Computed values

| formula | symmetry | case | method | result |
|---|---|---|---|---|
| Sc4InSnC2 | P-6m2, No. 187 | (11-20)-oriented surface, 5.0 Å thick | r2SCAN meta-GGA | mean distance to the nearest neighbour 2.378 Å; distance between the film's outermost nuclei 3.141 Å; shortest distance between two atoms 2.117 Å |
| AlB3As4 | R3m, No. 160 | (11-20)-oriented surface, 8.7 Å thick | r2SCAN meta-GGA | mean distance to the nearest neighbour 2.093 Å; distance between the film's outermost nuclei 8.382 Å; shortest distance between two atoms 2.000 Å |
| InGa3P3As | R3m, No. 160 | (11-20)-oriented surface, 7.9 Å thick | HSE06 hybrid DFT | mean distance to the nearest neighbour 2.383 Å; distance between the film's outermost nuclei 7.141 Å; shortest distance between two atoms 2.324 Å |
| WMoS2Se2 | P2/m, No. 10 | 2D sheet, 3 ML | HSE06+D3 | mean distance to the nearest neighbour 2.428 Å; height between the outermost atoms 16.10 Å; mean spacing of the layers 6.441 Å |
| LaRuGe | P4/nmm | (100) surface, 4.3 Å film | r2SCAN meta-GGA | mean distance to the nearest neighbour 2.507 Å; distance between the film's outermost nuclei 2.272 Å; shortest distance between two atoms 2.475 Å |
| TaWGe2Si2 | P4/mmm, No. 123 | (110)-oriented surface, 4.6 Å thick | r2SCAN meta-GGA | mean distance to the nearest neighbour 2.564 Å; distance between the film's outermost nuclei 2.810 Å; shortest distance between two atoms 2.518 Å |
| UWO4F4 | - | 2D sheet | GGA-PBEsol | mean distance to the nearest neighbour 1.905 Å; height between the outermost atoms 3.542 Å; lattice constant a 3.952 Å; lattice constant b 6.964 Å; mean distance from U to its 2 nearest neighbours 1.746 Å; mean distance from W to its 2 nearest neighbours 1.771 Å |
| Li2CaGe | Fm-3m, No. 225 | (110)-oriented surface, 13.9 Å thick | r2SCAN meta-GGA | mean distance to the nearest neighbour 2.764 Å; distance between the film's outermost nuclei 15.53 Å; shortest distance between two atoms 2.520 Å |
| Hf4AuSnN2 | P-6m2, No. 187 | (11-20)-oriented surface, 8.1 Å thick | r2SCAN meta-GGA | mean distance to the nearest neighbour 2.339 Å; distance between the film's outermost nuclei 6.821 Å; shortest distance between two atoms 2.086 Å |
| CeO (cerium monoxide) | Fm-3m, No. 225 | (110)-oriented surface, 12.2 Å thick | r2SCAN meta-GGA | mean distance to the nearest neighbour 2.419 Å; distance between the film's outermost nuclei 10.45 Å; shortest distance between two atoms 2.351 Å |
| AlAs (aluminum arsenide) | - | (110)-oriented surface, 8.0 Å thick | r2SCAN meta-GGA | mean distance to the nearest neighbour 2.429 Å; distance between the film's outermost nuclei 6.477 Å; shortest distance between two atoms 2.419 Å |
| CaMgAuIn | Cmc2_1, No. 36 | (010)-oriented surface, 15.6 Å thick | r2SCAN meta-GGA | mean distance to the nearest neighbour 2.832 Å; distance between the film's outermost nuclei 14.12 Å; shortest distance between two atoms 2.712 Å |